Relaxed structures from a DFT study of these cases:
- cleavage on the (110) plane of CdS (F-43m)
- the (110) surface of CdS (F-43m); cut between atomic planes 2.08 Å apart, with Cd and S outermost on both sides

They can include metastable forms, forms that only their symmetry keeps from distorting, and reference structures, such as a clean host or a free molecule. Many lattices were held, and may come from another functional. Learned potentials proposed many of the starting structures, and made any amorphous part.

The crystal (CdS), relaxed in r2SCAN with the lattice free:
{"group": "F-43m", "cell": {"a": 5.875}, "sites": [["Cd", "4a", 0, 0, 0], ["S", "4c", 0.25, 0.25, 0.25]]}

A slab (9 Cd and 9 S atoms), relaxed in r2SCAN with the first 6 atoms held:
18
Lattice="4.1546 0 0 0 5.8754 0 0 0 29.1" pbc="T T F"
Cd 2.077 2.938 12.482
S 0 4.407 12.482
Cd 0 0 14.559
S 2.077 1.469 14.559
Cd 2.077 2.938 16.636
S 0 4.407 16.636
S 2.078 1.581 6.111
Cd 0.002 0.41 6.711
Cd 2.078 2.948 8.228
S 0 4.418 8.363
Cd 4.152 0.03 10.444
S 2.075 1.504 10.375
Cd 0.001 0.029 18.676
S 2.079 1.502 18.742
S 0.007 4.414 20.755
Cd 2.084 2.945 20.889
Cd 0.009 0.406 22.407
S 2.086 1.578 23.006

The crystal (CdS), relaxed in PBEsol with the lattice free:
{"group": "F-43m", "cell": {"a": 5.825}, "sites": [["Cd", "4a", 0, 0, 0], ["S", "4d", 0.25, 0.25, 0.75]]}
